DFT results

We ran PBEsol on TcUC2 (Pnma) (+4.5% shear strain between [001] and [100]) and found that its density of states within about 0.4 eV of the Fermi level is 1.135 states/eV per atom, its energy relative to the unstrained cell is 11.40 meV/atom and its shear stress is 7.065 GPa.
We ran SOGGA11 on Pd12Pt3Fe (P4/mmm) and found that its density of states within about 0.4 eV of the Fermi level is 1.424 states/eV per atom, its spin polarisation near the Fermi level is -7.44 % and its largest spin moment on one atom is 3.247 μB.
We ran rSCAN on NiPt5Sb (P4/mmm) and found that its density of states within about 0.4 eV of the Fermi level is 0.862 states/eV per atom and its largest spin moment on one atom is 0.954 μB.
When Fe2Y4Cd3 (P2/m) (spins alternating (010) planes) is calculated with r2SCAN, the density of states within about 0.4 eV of the Fermi level is 0.768 states/eV per atom and the largest spin moment on one atom is 1.951 μB.
When Al6NiTi (C2) (-0.8% uniaxial strain along [100]) is calculated with HSE06, the density of states within about 0.4 eV of the Fermi level is 0.292 states/eV per atom, the energy relative to the unstrained cell is 0.468 meV/atom and the uniaxial stress, positive in tension is -1.311 GPa.
When MnKC3N3 (Fm-3m) is calculated with r2SCAN, the density of states within about 0.4 eV of the Fermi level is 0.212 states/eV per atom, the spin polarisation near the Fermi level is -100 % and the largest spin moment on one atom is 1.481 μB.
When WV3Si2C6 (P3m1) (on the lattice of Nb3WSi2C6) is calculated with r2SCAN, the density of states within about 0.4 eV of the Fermi level is 0.552 states/eV per atom.
We ran r2SCAN on Zn3AuPdNi (I4/mmm) (+0.75% biaxial strain in the (110) plane) and found that its density of states within about 0.4 eV of the Fermi level is 0.307 states/eV per atom, its energy relative to the unstrained cell is 0.744 meV/atom and its mean in-plane stress, positive in tension is 1.319 GPa.
When V3WS4Se2Te2 (P3m1) (on the lattice of WMo3S4Se2Te2) is calculated with r2SCAN+D3(BJ), the density of states within about 0.4 eV of the Fermi level is 0.275 states/eV per atom, the spin polarisation near the Fermi level is -30.91 % and the largest spin moment on one atom is 1.168 μB.
We ran HSE06 on ordered Hf0.75Ti0.25RhGe (Pm) and found that its density of states within about 0.4 eV of the Fermi level is 0.484 states/eV per atom.
We ran LDA on ZrNb2ReS8 (P3m1) and found that its density of states within about 0.4 eV of the Fermi level is 0.593 states/eV per atom.
We ran HSE06 on Y6AsS4 (Cmcm) and found that its density of states within about 0.4 eV of the Fermi level is 0.451 states/eV per atom.